Computed values

Compound & Symmetry & Theory & Result \\
\hline
triclinic C$_{18}$H$_{11}$BrCl$_2$N$_2$O & P$\bar{1}$ & r2SCAN+rVV10 & number of 2p electrons per nitrogen atom in filled states 3.8; centroid of the occupied N 2p PDOS (E$_{VBM}$ = 0) -5.36 eV; number of 4p electrons per bromine atom in filled states 5.0; centroid of the occupied Br 4p PDOS (E$_{VBM}$ = 0) -3.56 eV; number of 3p electrons per chlorine atom in filled states 5.1; centroid of the occupied Cl 3p PDOS (E$_{VBM}$ = 0) -4.16 eV \\
monoclinic NaICl$_4$ & C2/c & r2SCAN+rVV10 & number of 5p electrons per iodine atom in filled states 4.0; number of 3p electrons per chlorine atom in filled states 5.4; centroid of the occupied Cl 3p PDOS (E$_{VBM}$ = 0) -1.86 eV \\
cubic Sc$_3$Zn$_3$N & Fd$\bar{3}$m & r2SCAN & number of 3d electrons per scandium atom in filled states 1.9; centroid of the occupied Sc 3d PDOS (E$_F$ = 0) -1.96 eV; number of 3d electrons per zinc atom in filled states 9.9; centroid of the occupied Zn 3d PDOS (E$_F$ = 0) -7.28 eV; number of 2p electrons per nitrogen atom in filled states 4.3; centroid of the occupied N 2p PDOS (E$_F$ = 0) -4.00 eV \\
triclinic Pd$_4$Au$_2$Ga & P1 & r2SCAN & number of 4d electrons per palladium atom in filled states 9.4; centroid of the occupied Pd 4d PDOS (E$_F$ = 0) -2.54 eV; number of 5d electrons per gold atom in filled states 9.7; centroid of the occupied Au 5d PDOS (E$_F$ = 0) -4.21 eV; number of 4s electrons per gallium atom in filled states 1.2; centroid of the occupied Ga 4s PDOS (E$_F$ = 0) -7.04 eV \\
rhombohedral RbSr$_3$Cu$_4$Cl$_{12}$ & R32 & r2SCAN+U+rVV10 & number of 4p electrons per rubidium atom in filled states 6.0; centroid of the occupied Rb 4p PDOS (E$_F$ = 0) -9.75 eV; number of 3d electrons per copper atom in filled states 9.7; centroid of the occupied Cu 3d PDOS (E$_F$ = 0) -1.96 eV; number of 3p electrons per chlorine atom in filled states 5.7; centroid of the occupied Cl 3p PDOS (E$_F$ = 0) -2.84 eV \\
Rb2Pu2HfS6 & C2/m & r2SCAN+rVV10 & number of 3p electrons per sulfur atom in filled states 4.7; centroid of the occupied S 3p PDOS (E$_{VBM}$ = 0) -2.91 eV \\
monoclinic Sc$_6$As$_2$Se$_3$S & C2/m & r2SCAN & number of 4p electrons per selenium atom in filled states 4.8; centroid of the occupied Se 4p PDOS (E$_F$ = 0) -4.87 eV; number of 3p electrons per sulfur atom in filled states 4.7; centroid of the occupied S 3p PDOS (E$_F$ = 0) -5.77 eV \\
Y2Ru5Ga9 & I4/mmm & r2SCAN & number of 4d electrons per yttrium atom in filled states 2.3; centroid of the occupied Y 4d PDOS (E$_F$ = 0) -3.08 eV; number of 4d electrons per ruthenium atom in filled states 7.4; centroid of the occupied Ru 4d PDOS (E$_F$ = 0) -2.56 eV; number of 4s electrons per gallium atom in filled states 1.0; centroid of the occupied Ga 4s PDOS (E$_F$ = 0) -7.46 eV \\
Ca2RhIn3 & P63/mmc & r2SCAN & number of 4d electrons per rhodium atom in filled states 8.6; centroid of the occupied Rh 4d PDOS (E$_F$ = 0) -1.83 eV; number of 5s electrons per indium atom in filled states 1.2; centroid of the occupied In 5s PDOS (E$_F$ = 0) -5.72 eV; number of 5p electrons per indium atom in filled states 2.6; centroid of the occupied In 5p PDOS (E$_F$ = 0) -2.53 eV \\
cubic Y$_6$Mg$_{23}$Zn & Fm$\bar{3}$m & r2SCAN & number of 4d electrons per yttrium atom in filled states 2.6; centroid of the occupied Y 4d PDOS (E$_F$ = 0) -1.10 eV; number of 3d electrons per zinc atom in filled states 9.9; centroid of the occupied Zn 3d PDOS (E$_F$ = 0) -7.12 eV \\
monoclinic CrVO$_4$ & P2/c & r2SCAN+U & number of 3d electrons per chromium atom in filled states 4.0; centroid of the occupied Cr 3d PDOS (E$_{VBM}$ = 0) -2.42 eV; number of 3d electrons per vanadium atom in filled states 2.8; centroid of the occupied V 3d PDOS (E$_{VBM}$ = 0) -4.32 eV; number of 2p electrons per oxygen atom in filled states 4.9; centroid of the occupied O 2p PDOS (E$_{VBM}$ = 0) -3.55 eV \\
rhombohedral Na$_2$CaPbCl$_6$ & R3 & r2SCAN+rVV10 & number of 6s electrons per lead atom in filled states 2.0; centroid of the occupied Pb 6s PDOS (E$_{VBM}$ = 0) -5.63 eV; number of 6p electrons per lead atom in filled states 1.2; number of 3p electrons per chlorine atom in filled states 5.7; centroid of the occupied Cl 3p PDOS (E$_{VBM}$ = 0) -1.55 eV \\
monoclinic MgTiAu$_6$ & C2/m & r2SCAN & number of 3d electrons per titanium atom in filled states 2.9; centroid of the occupied Ti 3d PDOS (E$_F$ = 0) -2.13 eV; number of 5d electrons per gold atom in filled states 9.7; centroid of the occupied Au 5d PDOS (E$_F$ = 0) -4.86 eV \\
tetragonal Y$_5$IrIn$_4$ & P4/mmm & r2SCAN & number of 5p electrons per indium atom in filled states 2.3; centroid of the occupied In 5p PDOS (E$_F$ = 0) -2.20 eV \\
monoclinic Ge$_5$As$_2$Te$_8$ & C2/m & r2SCAN+rVV10 & number of 4s electrons per germanium atom in filled states 1.8; centroid of the occupied Ge 4s PDOS (E$_F$ = 0) -7.61 eV; number of 4p electrons per germanium atom in filled states 2.3; centroid of the occupied Ge 4p PDOS (E$_F$ = 0) -4.03 eV; number of 4s electrons per arsenic atom in filled states 1.9; centroid of the occupied As 4s PDOS (E$_F$ = 0) -10.88 eV \\
trigonal Tl$_3$Mg$_2$ZnF$_9$ & P$\bar{3}$m1 & r2SCAN & number of 6s electrons per thallium atom in filled states 1.9; centroid of the occupied Tl 6s PDOS (E$_{VBM}$ = 0) -1.88 eV; number of 6p electrons per thallium atom in filled states 0.5; centroid of the occupied Tl 6p PDOS (E$_{VBM}$ = 0) -3.64 eV; number of 3d electrons per zinc atom in filled states 10; centroid of the occupied Zn 3d PDOS (E$_{VBM}$ = 0) -4.13 eV \\
CrTi3S8 & R-3m & r2SCAN+rVV10 & number of 3d electrons per chromium atom in filled states 4.7; centroid of the occupied Cr 3d PDOS (E$_F$ = 0) -2.15 eV; number of 3d electrons per titanium atom in filled states 2.6; number of 3p electrons per sulfur atom in filled states 4.5; centroid of the occupied S 3p PDOS (E$_F$ = 0) -2.62 eV \\
rhombohedral RbZnP$_3$O$_9$ & R32 & r2SCAN & number of 2p electrons per oxygen atom in filled states 5.1; centroid of the occupied O 2p PDOS (E$_{VBM}$ = 0) -2.87 eV \\
triclinic CuSeO$_4$·H$_2$O & P$\bar{1}$ & r2SCAN+U & number of 2p electrons per oxygen atom in filled states 4.9; centroid of the occupied O 2p PDOS (E$_{VBM}$ = 0) -2.92 eV \\
Fr2Al2Sb2O7 & P-3m1 & r2SCAN & number of 3p electrons per aluminum atom in filled states 0.7; centroid of the occupied Al 3p PDOS (E$_{VBM}$ = 0) -3.08 eV; number of 5s electrons per antimony atom in filled states 1.4; centroid of the occupied Sb 5s PDOS (E$_{VBM}$ = 0) -5.56 eV; number of 5p electrons per antimony atom in filled states 1.6; centroid of the occupied Sb 5p PDOS (E$_{VBM}$ = 0) -2.72 eV \\
monoclinic Lu$_2$Co$_3$Si$_5$ & C2/c & r2SCAN & number of 3p electrons per silicon atom in filled states 2.8; centroid of the occupied Si 3p PDOS (E$_F$ = 0) -4.29 eV \\
Rb8SnO6 & P63cm & r2SCAN+rVV10 & number of 4p electrons per rubidium atom in filled states 5.9; centroid of the occupied Rb 4p PDOS (E$_{VBM}$ = 0) -10.93 eV; number of 5s electrons per tin atom in filled states 0.7; centroid of the occupied Sn 5s PDOS (E$_{VBM}$ = 0) -5.91 eV; number of 5p electrons per tin atom in filled states 1.1; centroid of the occupied Sn 5p PDOS (E$_{VBM}$ = 0) -3.22 eV \\
monoclinic Tb$_3$ONSe$_2$ & C2/m & r2SCAN & number of 5d electrons per terbium atom in filled states 1.6; centroid of the occupied Tb 5d PDOS (E$_{VBM}$ = 0) -2.43 eV; number of 2p electrons per oxygen atom in filled states 4.9; centroid of the occupied O 2p PDOS (E$_{VBM}$ = 0) -3.05 eV; number of 2p electrons per nitrogen atom in filled states 4.1; centroid of the occupied N 2p PDOS (E$_{VBM}$ = 0) -1.13 eV \\
orthorhombic Sr$_6$RhPt & Amm2 & r2SCAN+rVV10 & number of 4d electrons per rhodium atom in filled states 9.1; centroid of the occupied Rh 4d PDOS (E$_F$ = 0) -1.56 eV; number of 5d electrons per platinum atom in filled states 9.6; centroid of the occupied Pt 5d PDOS (E$_F$ = 0) -2.87 eV \\
cubic VCrRuGa & F$\bar{4}$3m & r2SCAN & number of 4s electrons per gallium atom in filled states 1.1; centroid of the occupied Ga 4s PDOS (E$_F$ = 0) -7.79 eV; number of 4p electrons per gallium atom in filled states 2.5; centroid of the occupied Ga 4p PDOS (E$_F$ = 0) -3.77 eV \\
trigonal RbAgPtCl$_6$ & P312 & r2SCAN+rVV10 & number of 3p electrons per chlorine atom in filled states 5.4; centroid of the occupied Cl 3p PDOS (E$_{VBM}$ = 0) -2.67 eV \\
Ba2Cu3O2Se2 & I4/mmm & r2SCAN & number of 4p electrons per selenium atom in filled states 5.1; centroid of the occupied Se 4p PDOS (E$_F$ = 0) -3.41 eV \\
tetragonal Ba$_2$MgAg$_4$Zn$_3$ & P$\bar{4}$m2 & r2SCAN & number of 5p electrons per barium atom in filled states 6.0; centroid of the occupied Ba 5p PDOS (E$_F$ = 0) -13.97 eV; number of 4d electrons per silver atom in filled states 9.9; centroid of the occupied Ag 4d PDOS (E$_F$ = 0) -5.12 eV; number of 3d electrons per zinc atom in filled states 10; centroid of the occupied Zn 3d PDOS (E$_F$ = 0) -7.44 eV \\
Na2EuP4O12 & P4/nbm & r2SCAN & number of 5d electrons per europium atom in filled states 0.8; centroid of the occupied Eu 5d PDOS (E$_{VBM}$ = 0) -8.59 eV; number of 4f electrons per europium atom in filled states 7.0; centroid of the occupied Eu 4f PDOS (E$_{VBM}$ = 0) -0.08 eV; number of 3p electrons per phosphorus atom in filled states 0.8; centroid of the occupied P 3p PDOS (E$_{VBM}$ = 0) -9.59 eV \\
triclinic C$_{14}$H$_{14}$O$_4$ & P$\bar{1}$ & r2SCAN+rVV10 & number of 2p electrons per carbon atom in filled states 2.7; centroid of the occupied C 2p PDOS (E$_{VBM}$ = 0) -5.73 eV; number of 1s electrons per hydrogen atom in filled states 0.7; centroid of the occupied H 1s PDOS (E$_{VBM}$ = 0) -6.37 eV; number of 2p electrons per oxygen atom in filled states 4.4; centroid of the occupied O 2p PDOS (E$_{VBM}$ = 0) -5.15 eV \\
tetragonal V$_2$Fe$_3$ & I4/mmm & r2SCAN & number of 3d electrons per vanadium atom in filled states 3.9; centroid of the occupied V 3d PDOS (E$_F$ = 0) -2.40 eV; number of 3d electrons per iron atom in filled states 6.7; centroid of the occupied Fe 3d PDOS (E$_F$ = 0) -2.96 eV \\
cubic Ir$_7$Zn & Fm$\bar{3}$m & r2SCAN & number of 5d electrons per iridium atom in filled states 7.9; centroid of the occupied Ir 5d PDOS (E$_F$ = 0) -3.57 eV; number of 3d electrons per zinc atom in filled states 10; centroid of the occupied Zn 3d PDOS (E$_F$ = 0) -7.17 eV \\